Calculated properties

When Sc₄InAlN₆ (Cm) (under +1.8% shear between [100] and [010]) is calculated with PBEsol (remark: doubtful), the me* is 0.49 mₑ.

When ordered MgS₀.₈₇₅Se₀.₁₂₅ (P3m1) is calculated with PBE+D3, the me* is 0.26 mₑ.

When Sr2HfTiO6 (P4/mmm) (+3% uniaxial strain along [100]) is calculated with PBEsol, the me* is 0.62 mₑ.

When ordered Ga₀.₅Al₀.₅N (R3m) ((0001) biaxial strain, ε = +3%) is calculated with r2SCAN, the me* is 0.21 mₑ.

We ran r2SCAN on ordered Ge₀.₅Si₀.₅O₂ (P2/c) ((001) biaxial strain, ε = -1%) and found that its me* is 0.33 mₑ.

We ran optB88-vdW on HfCl₄ (P2/c) (-3% strain along [001], no Poisson relaxation) and found that its me* is 2.24 mₑ.

We ran PBE+D3(BJ) on ordered MoS₁.₂₅Se₀.₇₅ (P3m1) (under biaxial strain of +2.4% in the (0001) plane, other dimensions fixed) (remark: doubtful: the gap is so narrow that the bands may be inverted) and found that its me* is 0.74 mₑ.

When PbO (Cmc2₁) (lattice fixed to that of SnO) is calculated with rev-vdW-DF2, the me* is 0.28 mₑ.

We ran LDA on TiO2 (Fm-3m) (on the lattice of ZrO2) and found that its me* is 0.81 mₑ. In the lab, unstrained TiO2 (anatase, I41/amd) shows an electron mass of 1 m_e (smallest effective mass, slightly oxygen-deficient).

When In₂GeSiO₇ (Cm) is calculated with PBE+rVV10L, the me* is 0.29 mₑ.

We ran LAK on ordered Cd₀.₂Zn₀.₈O (I4̄m2) (lattice fixed to that of MgZn₄O₅) and found that its me* is 0.19 mₑ.

When WMoTeSe₃ (P1) (+2% strain along [001], no Poisson relaxation) is calculated with optB88-vdW, the me* is 0.78 mₑ.

We ran PBE on MgZnGe₂O₆ (R3) and found that its me* is 0.27 mₑ.

When AuScF₄ (R3̄m) is calculated with PBEsol, the me* is 0.65 mₑ.

When Ga₂Al₂As₃Sb (Pm) is calculated with PBEsol, the me* is 0.07 mₑ.

When ordered Cd₀.₂₅Mg₀.₇₅O (P3m1) is calculated with PBEsol+D3, the me* is 0.30 mₑ.

When ordered Ge₀.₁₂₅Si₀.₈₇₅C (R3m) ((0001) biaxial strain, ε = +0.8%) is calculated with r2SCAN+rVV10, the me* is 0.45 mₑ.

When Ge3Si11 (R3m) is calculated with PBEsol (remark: doubtful: the gap is so narrow that the bands may be inverted), the me* is 0.27 mₑ.

We ran r2SCAN on ScGaAl₂O₆ (R3) and found that its me* is 0.49 mₑ.

We ran rVV10 on Ge₂Ga₂O₅ (P3̄m1) and found that its me* is 0.20 mₑ.

We ran PBE on GeSiN₂O (P2₁) and found that its me* is 0.42 mₑ.

We ran PBE on In2GaSe3 (C2/m) and found that its me* is 0.19 mₑ.

When LuGaAl₂O₆ (R3) (under biaxial strain of +2.4% in the (101̄0) plane, other dimensions fixed) is calculated with PBE+D3, the me* is 0.34 mₑ.

When InGa₃TeSe₃ (P3m1) is calculated with r2SCAN+D3(BJ)-ATM, the me* is 0.14 mₑ.